{"compound": "amorphous InGaZnO4 of low density (5.53 g/cm³)", "system": "H atom (neighbours Ga at 1.72 Å (which has 3 O), Ga at 1.72 Å (3 O), In at 2.43 Å (4 O); nearest O at 2.64 and 2.73 Å) at an O vacancy holding one H (charge +1; as H on metal; the missing O was bonded to 1 In and 2 Ga; nearest metals Ga at 1.8 Å, Ga at 1.8 Å, In at 2.2 Å, Zn at 3.4 Å and In at 3.4 Å)", "method": "DFT-r2SCAN", "remark": "such values missed their lab check, which had only other elements; a learned potential made the glass", "²H C_Q [MHz]": 0.076, "EFG asymmetry parameter η": 0.34}
{"compound": "MgF2(110) slab", "system": "reaction MgCl* + F* + SiCl4(g) → MgCl2* + SiFCl3(g) at a top Mg atom (originally bonded to 5 F), 1.58 nm² surface cell", "method": "ωB97M-V//r2SCAN+rVV10", "remark": "not checked against measurements; a state may be metastable", "ΔE of ligand uptake [eV]": -0.30}